melt-quenched amorphous InGaZnO₄ (quench rate 3 K/ps), O atom (neighbours Zn at 1.92 Å (which has 4 O), Zn at 1.94 Å (4 O), Zn at 2.12 Å (4 O), In at 2.12 Å (5 O)), defect-free, melt-quenched sample 4, broadened by 1 eV, energy scale aligned to the experimental peak of ZnO | LAK with a full core hole on r2SCAN geometries (remark: not checked against measurements; a learned potential made the glass) | peak photoabsorption cross section in the single-peaked O K-edge spectrum 1.32 Mb